First-principles data

Calculations on VPd3Pt4 [I4/mmm] with DFT-r2SCAN yield a calculated energy gap including spin-orbit interaction of 0.00 eV.
Calculations on LiSr2OsO6 [Fm-3m] with DFT-r2SCAN yield a calculated energy gap including spin-orbit interaction of 0.00 eV.
With DFT-r2SCAN, we obtain for CaLaIr4Si4 [P4/mmm] a calculated energy gap including spin-orbit interaction of 0.00 eV.
Calculations on Ca2AuZn6 [P-3m1] with DFT-r2SCAN yield a calculated energy gap including spin-orbit interaction of 0.00 eV.
Calculations on Cs2NaCmBr6 [Fm-3m] with r2SCAN+rVV10 yield a calculated energy gap including spin-orbit interaction of 3.36 eV.
Calculations on Ba6Pd3Au [P21/m] with DFT-r2SCAN yield a calculated energy gap including spin-orbit interaction of 0.00 eV.
Calculations on Ba4UTi3O12 [I4/mmm] with r2SCAN+U yield a calculated energy gap including spin-orbit interaction of 0.56 eV.
With DFT-HSE06, we obtain for La4SiTe2S [P2/m] a calculated energy gap including spin-orbit interaction of 0.00 eV.
Calculations on NbFe4Sn [F-43m] with DFT-r2SCAN yield a calculated energy gap including spin-orbit interaction of 0.00 eV.
Calculations on Mg2Pd9Bi [P4/mmm] with DFT-r2SCAN yield a calculated energy gap including spin-orbit interaction of 0.00 eV.
Calculations on WNi9Si2 [P4/mmm] with DFT-r2SCAN yield a calculated energy gap including spin-orbit interaction of 0.00 eV.
Calculations on AuIBr [P-1] with r2SCAN+rVV10 yield a calculated energy gap including spin-orbit interaction of 0.00 eV.